When Nb2O5 (diniobium pentoxide) (Pmmn, no. 59) is calculated with PBEsol, the formation energy is -2.70 eV/atom. In experiments on Nb2O5 (phase not stated), the formation enthalpy is -463.2 kcal/mol (298 K).
We ran PET-OMat-S (machine-learned potential) on an isolated sheet of CrPS4 (chromium phosphorus tetrasulfide) (C2/m, no. 12) (number of layers: 1) (remark: doubtful: it includes the strain energy of another functional's geometry) and found that its formation energy is -0.46 eV/atom.